Computed values

## CuSbTe₂ (space group R3̄m)
r²SCAN results
mean atomic volume: 25.6 Å³ per atom

## TiMoGe₂ (space group P6̄m2), +2.4% biaxial strain parallel to (0001), zero out-of-plane strain
PBEsol+SOC results
density of states N(E) averaged over approximately EF ± 0.2 eV: 0.684 states/eV per atom
mean Fermi velocity ⟨vF⟩: 3.311 10⁵ m/s

## Rh5Ga2As (space group Pbam), +1.5% biaxial strain in the (100) plane, other dimensions held
MACE-MPA-0 (machine-learned potential) results
ΔE vs. the undeformed cell: 8.632 meV per atom
mean biaxial stress (tension positive): 6.136 GPa

## Ba₃V₂Si₄O₁₄ (space group C2)
PBE+U results
enthalpy of formation: -3.18 eV per atom

## ordered ZnSe₀.₅Te₀.₅ (space group P3m1), biaxially strained by +1.5% in the (112̄0) plane
Stillinger-Weber (force field) results
remark: without LO-TO splitting
highest optical phonon frequency at Γ: 310 cm-1

## ZnAl₂O₄ spinel (space group Fd3̄m), +3% biaxial strain parallel to (001), zero out-of-plane strain
GGA-PBE results
lowest zone-center optical phonon frequency (negative if imaginary): 170.2 cm-1
average high-frequency dielectric constant: 3.558
direction-averaged n(0): 1.886
optical birefringence (extraordinary minus ordinary): -0.016
measured: unstrained ZnAl2O4 (gahnite, Fd-3m): refractive index 1.807 (at 589 nm)

## CsB₃C₅ (space group Amm2)
SevenNet-l3i5 (machine-learned potential) results
enthalpy of formation: 0.07 eV per atom

## W2S3Se (space group Cm), at 4 GPa
GFN1-xTB (tight binding) results
hole eff. mass (directional harmonic avg.): 0.506 m0